Calculated properties

Task: estimate the one-shot HSE06 on r2SCAN+rVV10 orbitals and geometries result for an isolated slab with 8 metal-atom layers built from bulk ferroelectric Pca21 HfO2 in the (101) orientation (polar axis along c, under -1.5% biaxial strain, clean surfaces labeled by the as-cut polarization) (remark: not checked against measurements; the film left that phase as it relaxed, and what it became depends on the search).
Answer: surface excess energy per unit area, averaged over both sides and referenced to the equally strained crystal 1.786 J/m² and energy relative to the unstrained bulk monoclinic (P21/c) phase 586.4 meV per cation

Q: What does PBEsol on r2SCAN+rVV10 geometries give for an isolated slab with 5 metal-atom layers built from bulk ferroelectric Pca21 Hf0.5Zr0.5O2 in the (111) orientation (c as the polar axis, Hf layers alternating with Zr layers, each surface carrying 4 adsorbed HF per 45 Å²) (remark: not checked against measurements; includes the effect of the field from its faces' net charge)?
A: The surface excess energy per unit area relative to the parent crystal and gaseous HF at 0 K, averaged over both sides is -0.799 J/m², the energy with respect to the bulk monoclinic (P21/c) phase and isolated HF at 0 K is -171.1 meV per cation and the ΔE per adsorbed HF with respect to the clean film (negative when adsorption is favored) is -1.522 eV.

Q: What does r2SCAN on r2SCAN+rVV10 geometries give for an isolated slab with 4 metal-atom layers built from bulk ferroelectric Pca21 ZrO2 in the (001) orientation (polar axis [001], no adsorbates, faces labeled by the initial (as-cut) polarization direction) (remark: not checked against measurements; the film left that phase as it relaxed, and what it became depends on the search)?
A: The surface excess energy per unit area relative to the parent crystal, averaged over both sides is 1.449 J/m², the energy difference E − Em (m: bulk monoclinic P21/c phase) is 653.7 meV per cation and the vacuum level (VL) offset of the +P face with respect to the −P face is 0.00 eV.